First-principles data

r²SCAN+rVV10 gives K substituting for Ba in BaMnCO3F2 (P63/m) (1 in 6) a total magnetic moment per cell of 29 μ_B and a largest local magnetic moment (spin contribution) of 4.116 μ_B.

r2SCAN meta-GGA gives the (10-10) surface of LiRhSe₂ (P-3m1) (film thickness 6.5 Å) an average nearest-neighbour interatomic distance of 2.504 Å, a vertical distance between the film's topmost and bottommost nuclei of 5.161 Å and a min. internuclear distance of 2.450 Å.

HSE06 hybrid DFT predicts that the neutral Ta vacancy in NaSrTa₂O₆ (Cmmm) (30-atom simulation cell, with respect to the elemental phases) (remark: doubtful: it includes the strain energy of another functional's geometry) has a formation energy E_f of 9.9 eV.

HSE06 hybrid DFT gives Hf₃Ti₂NbCoSb₂ (Amm2) a ΔHf of -0.4 eV per atom.

GLLB-SC predicts that BeCdHgTe₃ (Cm) has an average electron effective mass of 0.10 m_e.

DFT (PBEsol) predicts that a film with its surfaces parallel to the (100) planes of Ta₂NbAl₂ (slab thickness of about 14 Å, indexed in the ordered cell, Al atoms nearest the surface replaced with Zn) has a DOS near EF (about ±0.2 eV) of 0.757 states/eV per atom.

r2SCAN meta-GGA gives the neutral Ga vacancy (next to 8 Ga and 4 Hf) in ScHfGa₆ (P4/mmm) (supercell of 32 atoms) a mean outward relaxation of the nearest neighbours around the defect of -0.055 Å and a maximum atomic displacement in the host lattice of 0.114 Å.

HSE06 hybrid DFT gives BiAlTe₃ (P2₁/m) a theoretical minimum direct energy gap of 0.592 eV and a hole conductivity effective mass (directional harmonic mean) of 0.606 m_e.

optPBE-vdW gives TaVN (P3m1) a DOS near EF (about ±0.2 eV) of 0.504 states/eV per atom and a ⟨vF⟩ of 4.534 10⁵ m/s.

r²SCAN+rVV10 predicts that a neutral Al vacancy (14-fold site) in IrCuAl2 (Cmme) (32-atom cell) has a DOS near EF (about ±0.4 eV) of 0.212 states/eV per atom.

r2SCAN meta-GGA predicts that the neutral I vacancy (site 2 of 2) in a sheet of ZrI₂ (supercell of 36 atoms) has a total magnetic moment per cell of 1 μ_B and a largest local magnetic moment (spin contribution) of 0.138 μ_B.

DFT-LDA predicts that a neutral Ga-on-Ir antisite (site 3 of 3) in Ca₂Ir₄ZnGa₃ (P-4m2) (supercell of 30 atoms) has a DOS near EF (about ±0.4 eV) of 0.446 states/eV per atom.

MACE-MPA-0 (machine-learned potential) predicts that a neutral Pd vacancy in Ba8Pd3P (R-3m) (24-atom cell, from the pure elements) has a formation energy E_f of 1.2 eV.

HISS predicts that the (100) surface of ZrRu₂Si₂ (I4/mmm) (film thickness 6.1 Å) has a DOS near EF (about ±0.2 eV) of 0.425 states/eV per atom.

DFT (PBEsol) predicts that the (100) surface of SrZnBiSb (I4/mmm) (film thickness 6.7 Å) (remark: doubtful: the cell's symmetry or starting geometry may have kept it from a lower structure) has a surface energy σ of 0.7 J m⁻².

DFT (PBEsol) predicts that the (100) surface of CeCoGe3 (I4mm) (6.4 Å film) has an electron work function of 4.1 eV.